Computed values

DFT-r2SCAN gives C₂N₅Nb₇ (space group Immm) ((010)-plane biaxial strain: +2%) a D(E) averaged from about 0.4 eV below to about 0.4 eV above EF of 0.412 states/eV per atom, a strain energy per atom of 15.62 meV per atom and a half-trace of the in-plane stress tensor (compression negative) of 11.22 GPa.

HISS predicts that Ag₆GaMg₅ (space group Immm) has a D(E) averaged from about 0.4 eV below to about 0.4 eV above EF of 0.230 states/eV per atom.

HSEsol gives Ir₂Ni₆PdRu₃ (space group Pmm2) a D(E) averaged from about 0.4 eV below to about 0.4 eV above EF of 0.920 states/eV per atom.

LAK gives PdPtSi (space group Pnma) a D(E) averaged from about 0.4 eV below to about 0.4 eV above EF of 0.174 states/eV per atom.